{"compound": "tetragonal Sc2Ag3", "space_group": "I4/mmm, No. 139", "method": "PBEsol", "average volume per atom [Å^3/atom]": 18.6}